Calculated properties

At the ωB97X-D3(BJ) level, gas-phase silyl group transfer between Al(CH3)2Cl and SiHCl3 producing Al(SiCl3)(CH3)2 and HCl shows an internuclear separation of the reacting Al–Cl bond in the first reactant of 2.11 Å, an Al–Cl Mayer bond order in the first reactant (reacting bond) of 1.14, an Al partial charge in the first reactant (Hirshfeld scheme) of 0.58 e, a length of the reacting H–Si bond in the second reactant of 1.47 Å and a MBO of the reacting H–Si bond in reactant 2 of 0.94.
According to ωB97X-D3(BJ), an intermediate of the gas-phase ligand exchange TiCpCl3 + Al(CH3)3 → Ti(CH3)CpCl2 + Al(CH3)2Cl (singlet, with both the old and the new bonds) has a r_Al–Cl (bond formed during the reaction) of 2.24 Å and a MBO of the Al–Cl bond that forms in the reaction of 0.61.
According to ωB97X-D3(BJ), the pre-reactive complex for the protonolysis reaction Al(CH3)2Cl + HCOOH → Al(HCOO)(CH3)2 + HCl in the gas phase (spin-zero state) has a scissile Al–Cl bond distance of 2.22 Å, a MBO(Al–Cl) for the bond broken during the reaction of 0.83, a scissile H–O bond distance of 1.01 Å, a MBO(H–O) for the bond broken during the reaction of 0.83, a r_Al–O (bond formed during the reaction) of 1.94 Å and a MBO of the Al–O bond that forms in the reaction of 0.50.
At the ωB97X-D3(BJ) level, an intermediate in the gas-phase ligand-exchange reaction BCl3 + AlH3 → BHCl2 + AlH2Cl (S = 0, new bonds formed and old bonds not yet broken) shows a r_Al–Cl (bond formed during the reaction) of 2.23 Å and a MBO of the Al–Cl bond that forms in the reaction of 0.74.
According to ωB97X-D3(BJ), the product complex of the vapor-phase ligand redistribution TaCl5 + Al(CH3)3 → Ta(CH3)Cl4 + Al(CH3)2Cl (spin-zero state) has a r_Al–Cl (bond formed during the reaction) of 2.29 Å and a MBO of the Al–Cl bond that forms in the reaction of 0.62.
At the ωB97X-D3(BJ) level, an intermediate of the gas-phase ligand exchange ZrCl4 + AlH(CH3)2 → ZrHCl3 + Al(CH3)2Cl (singlet, with both the old and the new bonds) shows a r_Al–Cl (bond formed during the reaction) of 2.24 Å and a MBO of the Al–Cl bond that forms in the reaction of 0.73.
At the PBE0-D3(BJ) level, gaseous AlCl2(hfac) (hfac: hexafluoroacetylacetonato) shows an Al-Cl bond distance, center to ligand of 2.084 Å, an Al-O bond distance, center to ligand of 1.824 Å, an IAO charge on the central Al of 1.17 e and a QTAIM atomic charge q(Al) at the central atom of 2.49 e.
At the ωB97X-D3(BJ) level, the entrance-channel complex of the gas-phase YCl3 + Al(CH3)3 → Y(CH3)Cl2 + Al(CH3)2Cl exchange reaction (spin-zero state) shows a r_Al–Cl (bond formed during the reaction) of 5.49 Å and a MBO of the Al–Cl bond that forms in the reaction of 0.00.
At the PBE0-D3(BJ) level, gaseous AlCl3(PH3) shows an Al-Cl bond distance, center to ligand of 2.105 Å, an Al-P bond distance, center to ligand of 2.474 Å, an IAO charge on the central Al of 0.86 e and a QTAIM atomic charge q(Al) at the central atom of 2.40 e.
At the ωB97X-D3(BJ) level, the reactant complex of the gas-phase ligand exchange AlCl3 + Zn(C2H5)2 → Al(C2H5)Cl2 + Zn(C2H5)Cl (singlet) shows a scissile Al–Cl bond distance of 2.11 Å, a MBO(Al–Cl) for the bond broken during the reaction of 1.12, a scissile Zn–C bond distance of 1.99 Å, a MBO(Zn–C) for the bond broken during the reaction of 0.89, a r_Al–C (bond formed during the reaction) of 3.04 Å and a MBO of the Al–C bond that forms in the reaction of 0.04.
According to ωB97X-D3(BJ), gaseous AlClBr⁺ (singlet, cation of: bromochloroaluminium) has a distance between the aluminum and chlorine atoms of 1.996 Å, a distance between the aluminum and bromine atoms of 2.136 Å and an angle between the Al–Br and Al–Cl bonds of 180 degrees.
According to ωB97X-D3(BJ), the gas-phase ligand exchange AlH(CH3)2 + SiH2Cl2 → Al(CH3)2Cl + SiH3Cl has a length of the newly formed Al–Cl bond in the first product of 2.11 Å, a Mayer bond order of the new Al-Cl bond in the first product of 1.14, a net atomic charge of Al in the first product by Hirshfeld partitioning of 0.58 e, a length of the new silicon–hydrogen bond in the second reaction product of 1.48 Å, a second-product Mayer bond order for the newly created Si–H bond of 0.95 and a Hirshfeld charge on Si in the second product of 0.34 e.